## orthorhombic Hf0.5Zr0.5O2 capacitor with TiN(111) electrodes, Zr atom (bonded to 3 N at 2.21 to 2.26 Å and 1 O at 2.35 Å; 0.2 Å from the defect's centre; in the electrode's outer plane that the polarization points towards) at a Ti vacancy (in the electrode's outer plane that the polarization points towards) in a stack
LAK ΔSCF on r²SCAN geometries results
remark: atoms' shifts narrowly missed their lab check; one small model of the interface; atoms move off their sites; the stack's own moments are left out; without the defect, a final state screened by an electron from the metal, up to 1 eV under the poorly screened one
XPS binding-energy shift of Zr 3d from the same atom's defect-free value: -1.52 eV

## hexagonal La2O3, antimony dopant on a lanthanum site, net spin 0 μB at charge +2 and 1 μB at charge +1, in a metastable form at charge +2
r²SCAN + one-dimensional multiphonon theory with HSE06 coupling results
remark: one charge is never the lowest (negative U); the host also self-traps holes; depends on where the coupling is taken; such values missed their lab check badly, and real capture can be far faster
direct non-radiative multiphonon capture cross-section for holes at 300 K, defect initially in charge state +1: 9.8e-16 cm²

## NH2 adsorbate on molybdenum (321) with ethylbenzene preadsorbed at an areal density of 1.2 nm⁻², 1.67 nm² cell, PhEt: ethylbenzene
r²SCAN+rVV10//rev-vdW-DF2 results
remark: the same calculation in rev-vdW-DF2 missed its lab check on clean surfaces
formation energy (reference species: NH3(g), H2(g)): -1.81 eV

## Cd/1H-WSe2 free-standing monolayer with two adjacent top-face Se monovacancies (one Cd atom), where it lands from above
r²SCAN+rVV10 results
remark: this method missed its lab check
vertical displacement from the sheet midplane, upward positive: 2.00 Å